Simulation summary

| Compound | System | Theory | Remark | Ionisation energy (face with the higher vacuum level) [eV] | Ionisation energy (face with the lower vacuum level) [eV] | Electron affinity (face with the higher vacuum level) [eV] | Electron affinity (face with the lower vacuum level) [eV] |
|---|---|---|---|---|---|---|---|
| free-standing (110) slab of tetragonal (P42/nmc) Hf0.5Zr0.5O2 with 6 cation layers | Miller indices referred to a 3.6 × 3.6 × 5.2 Å cell, alternating Hf and Zr planes, 1 O each replaced by 2 Cl per surface per 26 Å² cell | HSE06 on r2SCAN+rVV10 geometries | not checked against measurements; the film left that phase as it relaxed, and what it became depends on the search; the k-mesh can miss a band edge | 8.96 | 8.85 | 4.71 | 4.60 |